{"formula": "hydroxylated (001)-oriented monoclinic ZrO₂ with 7.5 bridging OH nm⁻², plus 5.6 adsorbed HCl nm⁻²", "case": "removal of one surface atom as H2O(g), surface unit cell of 1.07 nm²", "xc": "r2SCAN+rVV10", "remark": "not checked against measurements; a rebuilt layer, which a real surface needn't reach; an upper bound", "removal energy (at the easiest site found, with any ligands taken from the surface) [eV]": 1.20}
{"formula": "Zr₂Si (dizirconium silicide)", "sg": "I4/mcm, No. 140", "case": "rearranged defect that began as C on Zr's site", "xc": "PBEsol + defect scattering theory", "remark": "not checked against measurements; a host atom left its site as it relaxed", "residual resistivity in the dilute limit (averaged over directions) [μΩ cm per at.%]": 61.2}
{"formula": "NiCl2(10-14)", "case": "reaction Ni* + 2 Cl* + Hacnac(g) → Ni vacancy + NiCl(acnac)(g) + HCl(g) (acnac = 4-iminopent-2-en-2-olate) at a top Ni atom (originally bonded to 5 Cl), 1.44 nm² cell", "xc": "r2SCAN+rVV10", "remark": "this method missed its lab check on which materials etch; another spin state is close in energy", "overall reaction energy per atom removed [eV]": 3.01}
{"formula": "otherwise H-terminated 4H-SiC(0001)", "case": "reaction SiF4(g) → SiF3* + F* (dissociative adsorption) at two neighbouring top atoms (bare Si and bare Si), surface cell area 0.98 nm²", "xc": "r2SCAN+rVV10", "remark": "not checked against measurements; its electronic state is in doubt", "reaction energy (from the separated reactants to the product) [eV]": -2.87}
{"formula": "e + Cr(C₆H₆)(CO)₂ → CO + Cr(C₆H₆)(CO)+ + 2e (dissociative ionization, gas phase)", "xc": "r2SCAN-D4//ωB97X-D3(BJ)", "remark": "not checked against measurements; a ground state's spin is unsure", "thermochemical threshold energy at 0 K [eV]": 7.48}
{"formula": "amorphous In-Ga-Zn oxide (In:Ga:Zn = 2:1:3)", "case": "In atom (bonded to 6 O; to 5 O without the defect; 3.15 Å from the defect) at interstitial H (charge -1; as H on metal; nearest metals Ga at 1.6 Å, Zn at 1.9 Å, Zn at 3.1 Å, In at 3.2 Å and In at 3.3 Å)", "xc": "r2SCAN meta-GGA", "remark": "not checked against measurements; a learned potential made the glass; usually not the lowest form at this charge; includes a lasting rearrangement of the glass; without the cell's charged background, about 0.2 eV higher per unit of positive charge; with the core hole its sign may differ", "initial-state In 1s binding-energy shift (relative to its element's mean in the defect-free film) [eV]": -0.32, "initial-state In 1s binding-energy shift (relative to the same atom without the defect) [eV]": -0.39}
{"formula": "Ge (germanium)", "case": "P on a lattice site complexed with P on a lattice site (PGe–PGe), total spin moment of 0 μB in the +2 charge state and 1 μB in the +1 charge state", "xc": "DD-r2SCAN", "remark": "the pair isn't bound at some charges; such values missed their lab check", "relaxation energy (charge +2, from the geometry of charge +1) [eV]": 0.40, "Huang Rhys factor (charge +2, from the geometry of charge +1)": 19, "effective phonon energy (charge +2, along the +2/+1 configuration coordinate) [meV]": 21, "effective phonon energy (charge +1, along the +2/+1 configuration coordinate) [meV]": 16}
{"formula": "isolated Al adatom at the B-type step (triangular microfacet) on Ir(111)", "xc": "RPBE", "energy at the step's foot relative to the terrace [eV]": -0.822}
{"formula": "alpha-quartz SiO2", "sg": "P3221", "case": "C on O's site next to a vacancy of O, net spin 1 μB at charge +1 and 2 μB at charge 0", "xc": "DD-r2SCAN", "remark": "the spin is unsure; a lower electronic state was found; such values missed their lab check", "relaxation energy (charge +1, from the geometry of charge 0) [eV]": 2.36, "Huang Rhys factor (charge +1, from the geometry of charge 0)": 62, "effective phonon energy (charge +1, along the +1/0 configuration coordinate) [meV]": 34, "relaxation energy (charge 0, from the geometry of charge +1) [eV]": 3.06, "Huang Rhys factor (charge 0, from the geometry of charge +1)": 60, "effective phonon energy (charge 0, along the +1/0 configuration coordinate) [meV]": 48}
{"formula": "adsorbed Cu(acac)2 → adsorbed Cu(CH₃C(O)CHC(CH₂)O)(acac) + adsorbed H on Al-terminated θ-CuAl₂(001) pre-covered by C₂H₅ at 2.7 nm⁻²", "case": "1.83 nm² cell, acac: acetylacetonate", "xc": "harmonic transition-state theory on RPBE//rev-vdW-DF2", "remark": "the surface itself rearranges; it may split as it lands; may be too fast, as any rise to the separated fragments isn't counted", "log10 of the forward rate constant in s⁻¹ (200 °C)": 5.1, "log10 of the forward rate constant in s⁻¹ (300 °C)": 6.6, "log10 of the forward rate constant in s⁻¹ (400 °C)": 7.6}
{"formula": "clean (110) surface of In₀.₅Ga₀.₅As", "case": "recoil ejection of Ga from the surface, 1.46 nm² slab at 0 K, Ga launched at 6.373 eV along the outward normal from 0.84 Å below the top atom, 3 bonds to substrate As, single run", "xc": "r2SCAN molecular dynamics", "kinetic energy of the Ga along the normal (at 13.94 fs) [eV]": 5.64, "kinetic energy of the Ga along the normal (at 25.76 fs) [eV]": 4.60, "kinetic energy of the Ga along the normal (at 41.8 fs) [eV]": 3.49, "kinetic energy of the Ga along the normal (at 59.58 fs) [eV]": 3.11, "kinetic energy of the Ga along the normal (at 75.15 fs) [eV]": 2.80, "kinetic energy of the Ga along the normal (at 95.26 fs) [eV]": 2.30}
{"formula": "β-silicon nitride", "case": "Ti substitutional on Si complexed with an interstitial H atom (Ti_Si–Hᵢ), M_tot = 0 μ_B at q = +1, M_tot = 1 μ_B at q = 0, metastable state at q = 0", "xc": "HSE06 + one-dimensional multiphonon theory", "remark": "other routes probably dominate; depends on where the coupling is taken; such values missed their lab check badly, and real capture can be far faster", "direct multiphonon capture cross-section at 300 K (hole capture at charge 0) [cm²]": 5.7e-23, "direct multiphonon capture cross-section at 150 K (hole capture at charge 0) [cm²]": 3.8e-23, "direct multiphonon capture cross-section at 450 K (hole capture at charge 0) [cm²]": 1.7e-22, "direct multiphonon capture coefficient at 300 K (hole capture at charge 0) [cm³/s]": 6.6e-16, "activation energy of the capture cross-section near 300 K (hole capture at charge 0) [eV]": 0.05}
{"formula": "aqueous cleavage of the Si-C bond of SiF3-CH=CH2 (a cluster model of a low-k film, as made or after a plasma) by HF", "case": "associative pathway, 3 additional explicit waters, etchant concentration 1 mol/L", "xc": "DLPNO-CCSD(T)/CBS//B3LYP-D4 plus ωB97M-V/SMD solvation", "remark": "this method missed its lab check", "Gibbs energy barrier at 25 °C (largest rise from the reactants or any minimum reached first) [kJ/mol]": 119.2, "log10 of the Eyring rate per bond in s⁻¹ (25 °C, 1 mol/L of etchant)": -8.1}
{"formula": "the gas-phase ligand exchange BBr3 + BCl3 → BBr2Cl + BBrCl2", "xc": "ωB97X-D3(BJ)", "B-Cl distance (new bond in the first product) [Å]": 1.73, "B-Cl Mayer bond order (new bond in the first product)": 1.36, "Hirshfeld charge on the B in the first product [e]": 0.11, "B-Br distance (new bond in the second product) [Å]": 1.90, "B-Br Mayer bond order (new bond in the second product)": 1.34, "Hirshfeld charge on the B in the second product [e]": 0.14}
{"formula": "HfO₂ (hafnium oxide)", "sg": "Pca2₁, No. 29", "case": "N substitutional on O complexed with a Sc substitutional on Hf (NO–ScHf), charge +3, spin 1/2, on the O site with 3 Hf at a mean 2.10 Å, about C1 symmetry, nucleus: O with 1 N at 1.35 Å, 1 Sc at 2.27 Å and 2 Hf at 2.30 to 2.43 Å, 1.35 Å from the atom with the most spin", "xc": "HSE06 hybrid DFT", "remark": "the electron may be partly the host's own", "principal ¹⁷O hyperfine value (smallest in size) [MHz]": 6.99, "principal ¹⁷O hyperfine value (middle in size) [MHz]": 9.15, "principal ¹⁷O hyperfine value (largest in size) [MHz]": -72.0, "core-polarization part of the isotropic ¹⁷O hyperfine coupling [MHz]": 19.8}
{"formula": "polar orthorhombic Hf₀.₅Zr₀.₅O₂ (No. 29) with 3.12% of the anions replaced by N and 1.56% of the O sites vacant to balance charge", "case": "biaxially strained (+2%) (111) film, single Hf₁₆Zr₁₆O₆₁N₂ SQS, coherent polarization reversal through the tetragonal structure", "xc": "DFT (PBEsol)", "remark": "the same calculation in r2SCAN+rVV10 missed its lab check; real films switch at far lower fields", "intrinsic coercive field from the path's steepest slope (forward) [MV/cm]": 9.8, "intrinsic coercive field from the path's steepest slope (backward) [MV/cm]": 6.5}
{"formula": "non-crystalline In–Ga–Zn oxide with [In]:[Ga]:[Zn] = 1:4:1", "case": "O atom (bonded to 3 Ga; 3.13 Å from the defect) at an O vacancy holding one H (charge -1; as H on metal; the missing O was bonded to 2 Ga and 1 Zn; nearest metals Ga at 1.3 Å, Ga at 1.7 Å, Zn at 2.1 Å, Ga at 3.0 Å and Ga at 3.5 Å)", "xc": "LAK on r2SCAN geometries", "remark": "such values missed their lab check; a learned potential made the glass; metals trap two of the electrons, and in HSE06 such forms are almost never as stable as charge +1", "quadrupole coupling C_Q of ¹⁷O [MHz]": 5.03}
{"formula": "cubic yttrium oxide", "sg": "Ia3̄, No. 206", "case": "F substitutional on O complexed with a Si substitutional on Y (FO–SiY), charge -2, C1 symmetry, local vibrational mode: the 2nd highest of 2 found about its light atoms, mainly a stretch of O-Si", "xc": "r2SCAN meta-GGA", "remark": "the structure may be metastable in r2SCAN; may lie within the host's longitudinal optical band", "share of the mode's kinetic energy (on an O 1.78 Å from the defect's Si)": 0.38, "share of the mode's kinetic energy (on a nearby O, the higher in share of 2 such)": 0.13, "share of the mode's kinetic energy (on the defect's Si)": 0.13, "share of the mode's kinetic energy (on a nearby O, the lower in share of 2 such)": 0.03}
{"formula": "amorphous Ga-Zn oxide (Ga:Zn = 1:1)", "case": "O atom (bonded to 3 Ga; 3.87 Å from the defect) at interstitial H (charge -1; as a hydroxyl; nearest metals Zn at 2.5 Å, Ga at 2.5 Å, Zn at 2.5 Å, Ga at 2.6 Å and Ga at 3.0 Å)", "xc": "LAK on r2SCAN geometries", "remark": "such values missed their lab check; a learned potential made the glass; metals trap two of the electrons; includes a lasting rearrangement of the glass", "quadrupole coupling C_Q of ¹⁷O [MHz]": 4.44}
{"formula": "reaction MoCp(CO)2(NO)* → MoCp(CO)2* + NO* on Mo(110) precovered with 6.8 O per nm²", "case": "1.75 nm² surface supercell", "xc": "rev-vdW-DF2", "remark": "this method missed its lab check on clean surfaces' barriers; an adsorbed state may be short-lived; only an estimate, as no saddle converged", "activation barrier from the adsorbed reactant [eV]": 1.02}
{"formula": "the aqueous cleavage of the Ta-O bond of TaO(OH)2-OTaO(OH)2 (a cluster model of Ta2O5) by F⁻", "case": "1 further explicit water, etchant at 1 mol/L, a path on which the metal first binds the new group", "xc": "PBE0-D3(BJ)/SMD//B3LYP-D4", "remark": "this method missed its lab check; in ωB97M-V/SMD it lies below a neighboring minimum, so is no barrier from that side; includes the metal's uptake of water; the metal may hold too few waters; with so few waters the separated reactants lie too high, so the etchant seems too reactive; forms with a further bridge, which can be much lower, were left out", "Gibbs energy of the first transition state relative to the separated reactants (Ta-F forms, 25 °C) [kJ/mol]": -39.9}
{"formula": "anatase TiO2", "sg": "I41/amd", "case": "Fe on Ti's site, net spin 3 μB at charge +1 and 4 μB at charge 0", "xc": "HISS", "remark": "the same atoms are lower as another defect; the host also self-traps holes; such barriers missed their lab check, and real ones can be far lower", "Marcus capture barrier (hole capture at charge 0) [eV]": 0.00}
{"formula": "a shorted capacitor of wurtzite Al0.86B0.14N (0001) between V-ended VN(111) electrodes", "case": "8 cation planes thick, ordered alloy with zigzag chains of the rarer cation, rock-salt VN strained to fit the film, single domain", "xc": "RPBE on r2SCAN+rVV10 geometries", "remark": "not checked against measurements; an interface reacted; sensitive to spin", "out-of-plane electric field in the film (negative if it opposes the polarization) [MV/cm]": 1.4}
{"formula": "Gd-substituted Pbca HfO₂ (antipolar orthorhombic), Gd/(all cations) = 6.25%, compensating O vacancy site fraction = 1.56%", "case": "+1% biaxial strain relative to the polar phase's (001) plane, lowest-energy orientation for this phase, one Hf₃₀Gd₂O₆₃ SQS cell", "xc": "r2SCAN+rVV10", "mean Bader charge of Gd [e]": 2.21, "mean Bader charge of Hf [e]": 2.73, "mean Bader charge of O [e]": -1.37}
{"formula": "non-crystalline In–Ga–Zn oxide with [In]:[Ga]:[Zn] = 1:3:2", "case": "O atom (bonded to 1 In, 2 Ga and 1 Zn; 2.70 Å from the defect) at interstitial H (charge -1; as a hydroxyl; nearest metals Zn at 2.4 Å, Ga at 2.4 Å, In at 2.7 Å, Zn at 2.8 Å and Zn at 2.8 Å)", "xc": "r2SCAN meta-GGA", "remark": "such values missed their lab check; a learned potential made the glass; metals trap two of the electrons, and in HSE06 such forms are almost never as stable as charge +1; the sign means little, as η is near 1", "quadrupole coupling C_Q of ¹⁷O [MHz]": 2.59, "field-gradient asymmetry η": 0.94}
{"formula": "Co (cobalt)", "sg": "Fm3̄m, No. 225", "case": "free-standing 2.94 nm thick (100) film, decomposed using atomic-sphere projections, conduction along [011] at 300 K, film of 17 atomic planes", "xc": "DFT (PBEsol)", "remark": "a lower magnetic state may have been missed", "share of the ballistic conductance carried by surface states (over 75% of their weight within 5 Å of the surface) [%]": 4}
{"formula": "single Al adatom at an In-substituted A-type step of Al(111), with every second edge atom replaced by In", "xc": "r2SCAN+rVV10", "remark": "the adatom is metastable, as it's lower once it enters or rearranges the surface; the added element's arrangement is assumed", "energy at the step's foot relative to the terrace [eV]": -0.621}
{"formula": "amorphous In-Ga oxide (In:Ga = 1:5)", "case": "In atom (bonded to 6 O; 3.66 Å from the defect) at interstitial H (charge -1; as a hydroxyl; nearest metals Ga at 2.4 Å, In at 2.6 Å, Ga at 2.7 Å, Ga at 2.9 Å and Ga at 2.9 Å)", "xc": "HSE06 on r2SCAN geometries", "remark": "such values missed their lab check, which had only other elements; a learned potential made the glass; metals trap two of the electrons, and in HSE06 such forms are almost never as stable as charge +1; the sign means little, as η is near 1", "quadrupole coupling C_Q of ¹¹⁵In [MHz]": -240}
{"formula": "amorphous In-Zn oxide (In:Zn = 1:1)", "case": "O atom (bonded to 2 In and 2 Zn; 2.90 Å from the defect) at an O vacancy with one H 2.0 Å away (charge -1; as H on metal; the missing O was bonded to 3 In and 1 Zn; the metals nearest to the vacant site are Zn at 1.5 Å, In at 2.0 Å, In at 2.3 Å, In at 2.8 Å and In at 3.0 Å)", "xc": "LAK on r2SCAN geometries", "remark": "such values missed their lab check; a learned potential made the glass; it may ionize in a larger cell; metals trap two of the electrons, and in HSE06 such forms are almost never as stable as charge +1; the sign means little, as η is near 1", "quadrupole coupling C_Q of ¹⁷O [MHz]": -3.04}
{"formula": "interstitial Ir in amorphous Nb₂O₅", "case": "lowest-energy site per supercell, averaged over supercells", "xc": "DD-PBE0 on r2SCAN geometries", "remark": "not checked against measurements; a learned potential made the glass; a charge between them is left out, as it didn't stay on the guest", "transition level above valence band (+1/-1) [eV]": 3.68}
{"formula": "Ti₂N (dititanium nitride)", "sg": "P4₂/mnm, No. 136", "case": "interstitial Br atom (Brᵢ), preferred site, Br from HBr with H₂ evolution", "xc": "PBEsol on rescaled r2SCAN geometries", "remark": "not checked against measurements", "solution energy (without zero-point energy) [eV]": 4.05, "solution energy (with zero-point energy from r2SCAN) [eV]": 4.07}
{"formula": "gaseous IrCp(vtms)(CO)⁺", "case": "doublet, cation of: carbonyl(cyclopentadienyl)(vinyltrimethylsilane)iridium", "xc": "ωB97X-D3(BJ)", "zero-point energy [eV]": 6.848}